Simulation summary

r2SCAN+rVV10 run on BiF₁₃O₃Zn₇ (P-1, #2) finished: calculated band gap = 1.09 eV